{"formula": "Mn4Co11Ge5", "sg": "R-3m", "xc": "r2SCAN", "electron occupation of the 4p subshell per germanium atom": 3.3, "occupied Ge 4p band centre relative to E_F [eV]": -4.76}